Computed values

Si0.5Ge0.5(100)-2×1 capped with one H per dimer atom, etch step (*Ge)2(*SiH)GeH + HCl(g) → (*Ge)2GeHCl + *SiH2 (HCl breaking the Ge-Si dimer bond), 1.22 nm² surface cell
functional: r2SCAN+rVV10
remark: this method missed its lab check on barriers; one random arrangement of the alloy
activation energy from the adsorbed state: 1.29 eV
TS energy relative to separated reactants: 1.14 eV
reverse activation energy: 1.85 eV
maximum energy climb along the reaction path, from any state to a later one: 1.29 eV